Compound  Symmetry  Case  Method  Specific surface energy [J m-2]
Y$_4$O$_3$I$_4$  Pmm2, No. 25  (001) surface plane  r2SCAN+rVV10  0.14